Simulation summary

We ran LAK on tetragonal SnPt₂Ti₂Si (space group No. 115) (remark: doubtful: it includes the strain energy of another functional's geometry) and found that its E_mix (ref. TiPtSn and TiPtSi, both F4̄3m) is 32.38 meV atom⁻¹.